First-principles data

formula, system, functional, remark, surface distortion energy [eV], deformation energy of the adsorbate [eV], interaction energy between the distorted adsorbate and distorted surface [eV], nonlocal correlation contribution to the adsorption energy (dispersion) [eV]
WCl6/a-SiO2 with 4.1 surface OH groups per nm², "molecular adsorbate, areal density 0.69 nm⁻²", r²SCAN+rVV10, "one small patch, and a learned potential made the glass; the surface is metastable, as it has a lower form", 0.13, 0.10, -1.02, -0.51
CoCp2 adsorbed on bare α-Al2O3(0001), "molecular adsorbate, areal density 0.73 nm⁻²", r²SCAN+rVV10, "partly dissociated, with a bond stretched by over 18%; a dense layer's value rather than a lone molecule's", 1.85, 4.47, -8.15, -0.71